Simulation summary

| Crystal | Symmetry | Functional | Formation energy [eV per atom] | lab value |
|---|---|---|---|---|
| LaSn6Ru3IrTe6 | R-3 | r²SCAN | -0.50 | - |
| YC | C2/m | r2SCAN+rVV10 | -0.37 | - |
| AgBiTe2 | R-3m | r2SCAN+rVV10 | -0.18 | - |
| TiTa3Te3I5 | R3m | r2SCAN+rVV10 | -0.56 | - |
| KHg2NbMo2Te2Se4 | Cm | r2SCAN+rVV10 | -0.67 | - |
| pyrochlore Sc2Ge2O7 | - | r²SCAN | -2.77 | - |
| TaAlB4 | P6/mmm | r2SCAN+rVV10 | -0.39 | - |
| delta1-MoN | - | r²SCAN | -0.39 | MoN (phase not stated): formation enthalpy -70 kJ/mol, or -0.363 eV/atom |
| Zr5CuAlTe2 | Cmc2_1 | r2SCAN+rVV10 | -0.64 | - |
| SrB2O4 | Pbcn | r²SCAN | -2.92 | - |
| monazite-type CeVO4 | P21/c | r2SCAN+U | -3.15 | - |
| Cu4Ge2HI4Br | P-3m1 | HSEsol | -0.28 | - |
| La2Nb3O9 | Imma | PBEsol | -2.97 | - |
| Na3Pd | Pnma | r²SCAN | -0.01 | - |
| LaNiO2(AsO4) | P2_1/m | r²SCAN | -1.90 | - |
| Fe2Mo3O8 | P6_3mc | r2SCANh | -1.94 | - |
| Ba5Bi6O18 | P321 | r²SCAN | -1.82 | - |
| NaCu2SbSe4 | I-42m | HSE06 | -0.45 | - |
| TaNiOs | Pnma | r²SCAN | -0.27 | - |
| PdGeSe | P213 | r2SCAN+rVV10 | -0.42 | - |
| VTcN4H4 | Pmma | r²SCAN | -0.50 | - |
| V2Au3N | P-3m1 | r²SCAN | -0.53 | - |
| Li17Mg5Pd7Ge7Te4 | R3m | r2SCAN+rVV10 | -0.70 | - |
| Sc12Hf4N15 | Im-3m | r²SCAN | -2.11 | - |
| BaCa6Mg3Sn2Si6O24 | P-3 | r2SCAN+rVV10 | -3.08 | - |
| Rh4Pd4Ge | I4/mmm | r²SCAN | -0.05 | - |
| ZnSb2O4 | P4_2/mbc | r²SCAN | -1.48 | - |
| Sb(BO3)(TeO3) | P-1 | r2SCAN+rVV10 | -1.65 | - |
| GeW2O6 | P2_1/c | r2SCAN+U | -1.95 | - |
| Hf3Be2C4 | C2/c | r²SCAN | -0.44 | - |
| NiInCr4S8 | F-43m | r²SCAN | -0.96 | - |
| LaFe6Ni2TlSb24 | R-3 | r²SCAN | -0.10 | - |